Computed values

compound & symmetry & system & functional & result \\
\hline
cobalt chromium oxide (CoCr$_{2}$O$_{5}$) & P2$_{1}$ & - & PBE+U & a-axis length 5.497 Å; lattice constant b 5.017 Å; c-axis lattice parameter 7.082 Å; conventional unit-cell parameter β 106.8 ° \\
Pt2ZnCoO4 & P2/m & -2% biaxial strain in the (100) plane & PBEsol & a-axis length 5.092 Å; lattice constant b 2.769 Å; c-axis lattice parameter 6.113 Å; mass per unit volume 11.51 g/cc; average nearest-neighbor distance ⟨d$_{NN}$⟩ 1.904 Å; minimum first-shell coordination distance d$_{min}$ of Co 1.865 Å \\